Computed values

Within LAK ΔSCF on r²SCAN geometries, an O atom (neighbours Ga at 1.88 Å (which has 3 O), Ga at 1.89 Å (4 O), In at 2.16 Å (5 O); 2.55 Å from the defect) at interstitial H (charge -1; as H on metal; nearest metals Ga at 1.6 Å, In at 2.1 Å, Zn at 2.6 Å, Zn at 3.2 Å and Zn at 3.3 Å) in amorphous InGaZnO4 quenched at 3 K/ps (remark: not checked against measurements; a learned potential made the glass; usually not the lowest form at this charge; includes a lasting rearrangement of the glass; without the cell's charged background, about 0.2 eV higher per unit of positive charge) is found to have a core-level O 1s binding-energy shift (relative to its element's mean in the defect-free film) of 0.03 eV.
An O atom (bonded to 1 H at 0.97 Å and 2 Si at 1.78 Å; 1.9 Å from the defect's centre; 2.8 Å into the amorphous SiO2 from the interface at the Ga face (0001) of GaN) at a Ga dangling bond (backed by three N) with added H (charge +2; 1.1 Å into the amorphous SiO2 from the interface at the Ga face (0001) of GaN) in a stack of polar-oriented GaN with SiO2 overlayers was studied in r²SCAN ΔSCF on HSE06 geometries (remark: atoms' shifts narrowly missed their lab check; one small model of the interface; the passivant doesn't stay bonded at the defect; a bond of the stack has broken; the defect has rebonded away from its first site), where its core-level O 1s binding-energy shift (relative to the mean line inside the amorphous SiO2 without the defect) equals 3.92 eV.
Within r²SCAN ΔSCF on HSE06 geometries, an O atom (bonded to 3 Al at 1.75 to 1.81 Å; 1.8 Å into the amorphous Al2O3 from the interface) in a stack of bilayer of a-Al2O3 on top of a-SiO2 (remark: atoms' shifts narrowly missed their lab check; one small model of the interface) is found to have a core-level O 1s binding-energy shift (relative to the mean line inside the amorphous Al2O3) of 0.51 eV.
An O atom (neighbours Zn at 1.96 Å (which has 4 O), In at 2.08 Å (6 O), In at 2.17 Å (5 O), Zn at 2.31 Å (5 O); 2.68 Å from the defect) at an O vacancy (charge 0; the missing O was bonded to 2 In and 1 Zn; nearest metals In at 1.7 Å, Zn at 1.7 Å, In at 1.8 Å, Zn at 3.4 Å and Zn at 3.5 Å) in amorphous oxide of In and Zn in the atomic ratio 1:1 was studied in r²SCAN ΔSCF (remark: not checked against measurements; a learned potential made the glass), where its core-level O 1s binding-energy shift (relative to its element's mean in the defect-free film) equals -0.34 eV.
Within PBEsol ΔSCF on r²SCAN+rVV10 geometries, an O atom (in OH; bonded to H, and to Ti of the surface; accepting an H bond from O) of reacted H2O2 (split into OH (on Ti) and OH (on Si and Ti)) on clean C54-TiSi2(001) (coverage 0.64 per nm²) (remark: not checked against measurements; the thin slab distorts; the surface is metastable, as it has a lower form; other products may be lower) is found to have a core-level O 1s binding-energy shift (relative to O bonded to H and O in gaseous H2O2, after adding the adsorbate-free surface's work function) of -5.70 eV.
An O atom (in a molecule with no bond to the surface; bonded to H and C; accepting 2 H bonds from O, donating an H bond to O) of intact adsorbed EtOH on hydroxylated α-Al2O3(0001), with 15.3 bridging OH per nm² (coverage 0.73 per nm²) was studied in PBEsol ΔSCF on r²SCAN+rVV10 geometries (remark: not checked against measurements), where its core-level O 1s binding-energy shift (relative to O bonded to H and C in gaseous EtOH) equals -2.03 eV.
An O atom (of a hydroxyl; neighbours Ga at 1.91 Å (which has 5 O), Ga at 2.03 Å (5 O), In at 2.63 Å (7 O); H at 0.985 Å; 0.99 Å from the defect) at interstitial H (charge -1; as a hydroxyl; nearest metals Ga at 2.5 Å, Ga at 2.5 Å, Ga at 2.5 Å, In at 2.5 Å and Ga at 3.1 Å) in amorphous In-Ga oxide (In:Ga = 1:1) was studied in r²SCAN ΔSCF (remark: a learned potential made the glass; metals trap two of the electrons, and in HSE06 such forms are almost never as stable as charge +1; includes a lasting rearrangement of the glass; without the cell's charged background, about 0.2 eV higher per unit of positive charge), where its core-level O 1s binding-energy shift (relative to its element's mean in the defect-free film) equals 1.07 eV.
An O atom (bonded to 2 Si at 1.63 Å with an angle of 155°; 1.0 Å into the amorphous SiO2 from the interface) in a stack of amorphous La2O3 on amorphous SiO2 was studied in r²SCAN ΔSCF on HSE06 geometries (remark: atoms' shifts narrowly missed their lab check; one small model of the interface; includes this model's interface dipole), where its core-level O 1s binding-energy shift (relative to the mean line inside the amorphous La2O3) equals 3.54 eV.
Within LAK ΔSCF on r²SCAN geometries, an O atom (neighbours In at 2.03 Å (which has 5 O), In at 2.21 Å (5 O), In at 2.29 Å (6 O), In at 2.29 Å (6 O); 2.66 Å from the defect) at an O vacancy holding one H (charge +1; as H on metal; the missing O was bonded to 4 In; nearest metals In at 1.9 Å, In at 2.2 Å, In at 2.3 Å, In at 2.5 Å and In at 3.7 Å) in amorphous In2O3 (remark: not checked against measurements; a learned potential made the glass; without the cell's charged background, about 0.2 eV higher per unit of positive charge) is found to have a core-level O 1s binding-energy shift (relative to its element's mean in the defect-free film) of 0.58 eV.
An O atom (neighbours Ga at 1.82 Å (which has 3 O), Ga at 1.84 Å (4 O); 2.78 Å from the defect) at an O vacancy (charge 0; the missing O was bonded to 1 In and 2 Ga; nearest metals Ga at 1.6 Å, Ga at 1.7 Å, In at 2.0 Å, Ga at 3.0 Å and Ga at 3.3 Å) in amorphous phase of In-Ga-Zn-O with 1:4:1 cation stoichiometry was studied in r²SCAN ΔSCF (remark: not checked against measurements; a learned potential made the glass), where its core-level O 1s binding-energy shift (relative to its element's mean in the defect-free film) equals -0.46 eV.
Within PBEsol ΔSCF on r²SCAN geometries, the O self-interstitial complexed with a Si substitutional on Y (O(i)–Si(Y)) in bixbyite yttrium oxide (charge -1, on the Y site with 6 O at 2.25 to 2.33 Å, atom: O with 1 Si at 1.63 Å and 3 Y at 2.28 to 2.30 Å, part of the defect) (remark: such values missed their lab check) is found to have a core-level O 1s binding-energy shift (relative to the perfect crystal) of 0.59 eV.
An O atom (neighbours Ga at 1.85 Å (which has 5 O), In at 2.08 Å (6 O), In at 2.13 Å (6 O)) in amorphous phase of In-Ga-Zn-O with 2:1:1 cation stoichiometry (defect-free, quenched sample 2) was studied in HSE06 ΔSCF on r²SCAN geometries (remark: not checked against measurements; a learned potential made the glass), where its core-level O 1s binding-energy shift (relative to its element's mean in the defect-free film) equals -0.75 eV.
Within PBEsol ΔSCF on r²SCAN geometries, Ag on Hf's site in HfZrO4 in Pc (polar orthorhombic phase, Hf and Zr in alternate (001) planes, charge -3, atom: O with 2 Zr at 2.09 to 2.11 Å, 1 Hf at 2.15 Å and 1 Ag at 2.32 Å, 2.3 Å from the defect) (remark: such values missed their lab check) is found to have a core-level O 1s binding-energy shift (relative to the same site in the perfect crystal) of -0.92 eV and a core-level O 1s binding-energy shift (relative to the mean over O's sites in the perfect crystal) of -0.70 eV.
Within HSE06 ΔSCF on r²SCAN geometries, an O atom (of a hydroxyl; neighbours In at 2.12 Å (which has 6 O), In at 2.20 Å (6 O), In at 2.38 Å (6 O); H at 0.984 Å; 0.98 Å from the defect) at interstitial H (charge +1; as a hydroxyl; nearest metals In at 2.7 Å, In at 2.7 Å, In at 2.8 Å, In at 3.0 Å and In at 3.1 Å) in amorphous phase of In-Ga-Zn-O with 4:1:1 cation stoichiometry (remark: a learned potential made the glass; the structure isn't a minimum in HSE06; includes a lasting rearrangement of the glass; without the cell's charged background, about 0.2 eV higher per unit of positive charge) is found to have a core-level O 1s binding-energy shift (relative to its element's mean in the defect-free film) of 1.46 eV.
An O atom (neighbours Zn at 1.96 Å (which has 4 O), Zn at 1.98 Å (5 O), Zn at 2.11 Å (4 O), In at 2.14 Å (5 O); 2.5 Å from the defect) at interstitial H (charge -1; as H on metal; nearest metals Ga at 1.7 Å, In at 1.8 Å, Zn at 2.7 Å, In at 3.2 Å and In at 3.3 Å) in amorphous phase of In-Ga-Zn-O with 3:1:1 cation stoichiometry was studied in r²SCAN ΔSCF (remark: not checked against measurements; a learned potential made the glass; usually not the lowest form at this charge; without the cell's charged background, about 0.2 eV higher per unit of positive charge), where its core-level O 1s binding-energy shift (relative to its element's mean in the defect-free film) equals -0.62 eV.
An O atom (neighbours Ga at 1.79 Å (which has 4 O), In at 2.08 Å (5 O), In at 2.31 Å (6 O); 2.77 Å from the defect) at an O vacancy holding one H (charge -1; as H on metal; the missing O was bonded to 1 In and 2 Ga; nearest metals Ga at 1.9 Å, In at 2.5 Å, Ga at 2.7 Å, In at 3.0 Å and In at 3.6 Å) in amorphous phase of In-Ga-Zn-O with 1:2:1 cation stoichiometry was studied in HSE06 ΔSCF on r²SCAN geometries (remark: not checked against measurements; a learned potential made the glass; metals trap two of the electrons, and in HSE06 such forms are almost never as stable as charge +1; includes a lasting rearrangement of the glass; without the cell's charged background, about 0.2 eV higher per unit of positive charge), where its core-level O 1s binding-energy shift (relative to its element's mean in the defect-free film) equals -0.15 eV.